LaIrP [P213] / r²SCAN / reflectance at a wavelength of 450 nm 46 % / reflectance at a wavelength of 550 nm 53 % / reflectance at a wavelength of 633 nm 53 % / reflectance at a wavelength of 650 nm 53 %
MnRh [Pm$\bar{3}$m, cubic] / r²SCAN / reflectance at a wavelength of 450 nm 55 % / reflectance at a wavelength of 550 nm 58 % / reflectance at a wavelength of 633 nm 60 % / reflectance at a wavelength of 650 nm 60 %
Ir3Ge7-type trimolybdenum heptaantimonide / r²SCAN / reflectance at a wavelength of 450 nm 55 % / reflectance at a wavelength of 550 nm 53 % / reflectance at a wavelength of 633 nm 52 % / reflectance at a wavelength of 650 nm 50 %
La$_2$Co$_2$Cl [P$\bar{6}$m2, hexagonal] / r²SCAN / reflectance at a wavelength of 450 nm 42 % / reflectance at a wavelength of 550 nm 47 % / reflectance at a wavelength of 633 nm 43 % / reflectance at a wavelength of 650 nm 40 %
B2 Ce1 Ru2 [Fddd] / r²SCAN / reflectance at a wavelength of 450 nm 51 % / reflectance at a wavelength of 550 nm 51 % / reflectance at a wavelength of 633 nm 53 % / reflectance at a wavelength of 650 nm 53 %
Ir$_2$CoGa [P4/mmm, tetragonal] / r²SCAN / reflectance at a wavelength of 450 nm 55 % / reflectance at a wavelength of 550 nm 54 % / reflectance at a wavelength of 633 nm 52 % / reflectance at a wavelength of 650 nm 53 %
K2Ga2Sn [I4/mmm] / r²SCAN / reflectance at a wavelength of 450 nm 54 % / reflectance at a wavelength of 550 nm 48 % / reflectance at a wavelength of 633 nm 48 % / reflectance at a wavelength of 650 nm 46 %
LaRhPdSb2 [P4/nmm] / r²SCAN / reflectance at a wavelength of 450 nm 39 % / reflectance at a wavelength of 550 nm 42 % / reflectance at a wavelength of 633 nm 39 % / reflectance at a wavelength of 650 nm 40 %